Computed values

[DFT (r2SCAN)] SrRu3O6 (1 0 -1) surface (space group C2/m, #12): work function Φ = 4.05 eV
[hybrid DFT (HSE06)] Li5Y5Al4Si2P4N20 (space group I-4, #82): computed SOC-corrected band gap = 4.87 eV
[DFT (r2SCAN)] Hf2Te (space group C2/m, #12): mean atomic volume = 26.3 Å³ per atom
[r²SCAN+rVV10] Cd2In2Se5 (space group C2, #5): crystallographic density Dx = 5.50 g/cm^3, energy above the lowest-energy combination of other phases = 14 meV per atom, cohesive energy = 3.09 eV per atom
[r²SCAN+rVV10] LaO (0001) surface (space group P-3m1, #164): surface energy γ = 0.84 J/m^2
[r²SCAN+rVV10] NaGdAu14Se16 (space group C2/m, #12) (remark: the magnetic order is undecided): net magnetization = 0.22 μB/atom
[DFT (r2SCAN)] Tl2Mg13Cd4Te18 (space group Pmm2): formation enthalpy = -0.86 eV per atom
[DFT (r2SCAN)] Hf3Ta3C5 (space group Cm, #8): net magnetization = 0.00 μB/atom
[DFT (r2SCAN)] MgNiIn2 (space group Cmcm, #63): net magnetization = 0.00 μB/atom
[HSE06, as a correction to r²SCAN+rVV10] BaHfN2 (0 0 1) surface (space group P4/nmm, #129): E_vac − E_VBM (HSE06) = 2.44 eV, hybrid-functional (HSE06) electron affinity at the most stable facet = 0.19 eV
[r²SCAN+rVV10] AgGaCl4 (space group P-42c, #112): formation enthalpy = -1.15 eV per atom
[RPBE] YFe2B2 (0 0 1) surface (space group I4/mmm, #139): OH adsorption energy (RPBE) = -1.95 eV, energy of chlorine adsorption with the revised Perdew–Burke–Ernzerhof (RPBE) functional = -2.94 eV, ΔE_Cl* − ΔE_OH* from RPBE = -0.98 eV
[r²SCAN+U] Ag12Mo4O17 (space group P-4): mean atomic volume = 15.3 Å³ per atom
[DFT (r2SCAN)] Nb2S (space group P4/nmm): shear modulus of elasticity = 51 GPa, Young's modulus (Y) = 124 GPa
[DFT-PBEsol] KHf2Ti2N5 (space group C2/m, #12): net magnetization = 0.00 μB/atom
[DFT (r2SCAN)] Sc3CO2 (space group Fddd): crystallographic density Dx = 4.28 g/cm^3, energy above the lowest-energy combination of other phases = -28 meV per atom, cohesive energy = 6.79 eV per atom, DOS at EF = 0.23 per eV per atom